First-principles data

According to DFT-r2SCAN, N on O's site in hexagonal La2O3 [P-3m1] (charge -1, on the O site with 4 La at 2.37 to 2.45 Å) has a Bader atomic charge at a single La site (distance to defect centre: 4.6 Å) of 2.08 e and a Bader atomic charge at a single La site (distance to defect centre: 4.7 Å) of 2.08 e. According to DFT-r2SCAN, La on Mo's site at the coherent twin boundary on (112) in Mo [Im-3m] has a Q_Bader(La), site nearest the fault plane of 0.52 e, a dNN(La), site closest to fault plane of 2.82 angstrom, a net atomic charge of La from Bader analysis, far from the fault of 0.42 e, a dNN(La) far from the fault of 2.778 angstrom and a relaxation volume Ω_rel in the bulk-like region distant from the fault of 8.8 Å^3.